Simulation summary

Task: estimate the r2SCAN result for the (001) surface of HoNiGe2 (space group Cmcm) (ending in HoNiGe2 over HoNiGe2).
Answer: electron work function 4.15 eV

Q: What does HSE06 give for Cu hopping between interstitial positions in bixbyite Y₂O₃ (space group #206) (+1 charge state) (remark: The test that the top is a first-order saddle didn't settle)?
A: The migration barrier for 3D percolation is 0.79 eV.